Simulation summary

Crystal, System, Theory, Remark, Result
fluorine-on-oxygen substitutional defect in amorphous indium-gallium-zinc oxide (In:Ga:Zn molar ratio of 1:3:2), "at an O site originally bonded to Ga at 1.87 Å, Ga at 1.87 Å, Ga at 1.88 Å, Fermi level at the conduction band minimum, against ½F2 and ½O2", r2SCAN, a learned potential made the glass; not checked against measurements; one site in one model, defect formation energy E^f[X^q] for q = +1 0.23 eV
dmap adsorbed on Ni(111), dmap: 1-dimethylamino-2-propoxide, optB88-vdW//rev-vdW-DF2, the same calculation in rev-vdW-DF2 missed its lab check, "E_f (vs. CH4(g), H2O(g), NH3(g), H2(g)) 2.92 eV"
CH3N(C)CH2 adsorbed on the W(110) surface, -, rev-vdW-DF2, this method missed its lab check, "reaction energy to form it from the gases CH4, NH3 and H2 2.02 eV"
F interstitial in amorphous Ga-Zn-O (Ga:Zn = 1:5), "at a site where it rests at charge -1 as a fluoride ion, with F bonded to Zn at 2.01 Å, Zn at 2.09 Å, Zn at 2.14 Å, Fermi level at the conduction band minimum, against ½F2", HSE06 (relaxed in HSE06), a learned potential made the glass; not checked against measurements; one site in one model, defect formation energy E^f[X^q] for q = -1 -3.37 eV
CH2C(C)CH2 adsorbed on the Ru(10-11) surface, -, RPBE//rev-vdW-DF2, the same calculation in rev-vdW-DF2 missed its lab check, formation energy relative to CH4(g) and H2(g) 4.22 eV
SiHI adsorbed on Si-terminated ZrSi2(021) (axes c < a < b), -, r2SCAN+rVV10//rev-vdW-DF2, the same calculation in rev-vdW-DF2 missed its lab check, "reaction energy to form it from the gases SiH4, HI and H2 -1.83 eV"
an O vacancy near the interface of amorphous ZrO2 on amorphous Al2O3, "0.3 Å into the amorphous Al2O3 from interface 2, at a site bonded to 1 Al + 2 Zr, Fermi level at the VBM of amorphous ZrO2, against O2 molecules", HISS, one site in one model; the defect moves or rebonds away from this site; not converged with the cell's size; a lower structure may be missing; not checked against measurements, E^f (q = +2) -3.93 eV
oxygen adatom on CH2CHCH2-precovered iridium (111) (2.9 × 10¹⁴ CH2CHCH2 per cm²), 1.03 nm² cell, r2SCAN+rVV10//rev-vdW-DF2, the same calculation in rev-vdW-DF2 missed its lab check on clean surfaces, formation energy relative to H2O(g) and H2(g) 0.31 eV; ΔΔE_ads vs. clean surface (positive = weaker binding) -0.12 eV
Co(NO)_ad on the mixed Co–Si termination of CoSi(100) already covered by Si adatoms at an areal density of 15.4 nm⁻², 1.17 nm² cell, r2SCAN+rVV10//rev-vdW-DF2, the same calculation in rev-vdW-DF2 missed its lab check on clean surfaces; the surface itself rearranges; the slab's lower magnetic state isn't used, "formation energy (reference phases: Co(s), NH3(g), H2O(g), H2(g)) 1.50 eV; ΔΔE_ads vs. clean surface (positive = weaker binding) -1.25 eV"
nitrogen-on-oxygen substitutional defect in amorphous indium-gallium-zinc oxide (In:Ga:Zn molar ratio of 2:1:1), "at an O site originally bonded to Zn at 1.94 Å, In at 2.12 Å, In at 2.14 Å, In at 2.19 Å, Fermi level at the conduction band minimum, against ½N2 and ½O2", r2SCAN, "a learned potential made the glass; not checked against measurements, and a related check on crystals missed; one site in one model", defect formation energy E^f[X^q] for q = +1 5.66 eV; defect formation energy E^f[X^q] for q = -1 4.22 eV
SiH2Cl adsorbed on the Rh(111) surface, -, optB88-vdW//rev-vdW-DF2, "the same calculation in rev-vdW-DF2 missed its lab check; some starts fell apart, so it may be short-lived", "reaction energy to form it from the gases SiH4, HCl and H2 -2.28 eV"
N_O in a-InGaZnO4 (cooling rate 270 K/ps), "at an O site originally bonded to Ga at 1.90 Å, Zn at 1.98 Å, Zn at 2.05 Å, In at 2.19 Å, Fermi level at the conduction band minimum, against ½N2 and ½O2", HSE06, "a learned potential made the glass; not checked against measurements, and a related check on crystals missed; a single hole may be bound too weakly; one site in one model", defect formation energy E^f[X^q] for q = 0 4.77 eV